DFT results

compound & space group & system & method & remark & ²⁹Si Fermi contact term [MHz] & anisotropic part b of the silicon-29 hyperfine interaction (where A∥ = a + 2b) [MHz] \\
\hline
silicon & - & substitutional Au (Au_Si), charge +1, spin 1, about Cs symmetry, nucleus: Si with 4 Si at 2.35 to 2.36 Å, 5.95 Å from the atom with the most spin, mean of 2 alike & PBEsol on HSE06 geometries & the ground state is unsure; the isotropic part lacks core polarization & -7.47 & -1.83 \\
4H-SiC & P63mc & P on Si's site next to a vacancy of Si, 4H polytype, charge -1, spin 1, on the hexagonal site of Si and the quasi-cubic site of Si, about Cs symmetry, nucleus: Si with 4 C at 1.82 to 1.90 Å, 1.82 Å from the atom with the most spin, mean of 2 alike & r2SCAN on HSE06 geometries & the isotropic part lacks core polarization & 13.9 & 0.12 \\
beta-silicon nitride & P6_3/m, hexagonal & P–C defect pair (P_Si–C_N), charge +1, spin 1/2, on the N site with 3 Si at a mean 1.73 Å, about Cs symmetry, nucleus: Si with 4 N at 1.72 to 1.78 Å, 4.28 Å from the atom with the most spin, mean of 2 alike & DD-PBE0 on HSE06 geometries & the isotropic part lacks core polarization & -1.90 & -0.48 \\
α-quartz silica & P3_221, trigonal & P–F defect pair (P_Si–F_O), charge -1, spin 1/2, about C1 symmetry, nucleus: Si with 3 O at 1.67 to 1.71 Å, 1 F at 1.69 Å and 1 P at 2.47 Å, 2.47 Å from the atom with the most spin & r2SCAN on HSE06 geometries & this charge is never the stable one; the isotropic part lacks core polarization & -529 & -26.0 \\